Sr2NF (Fd-3m) / SevenNet-l3i5+D3(BJ) (machine-learned potential) / shear modulus (Hill average) 35.12 GPa / Young's modulus (Hill average) 87.50 GPa / elastic constant C11 102.0 GPa / elastic constant C12 35.04 GPa / elastic constant C44 36.27 GPa / Poisson's ratio (Hill average) 0.246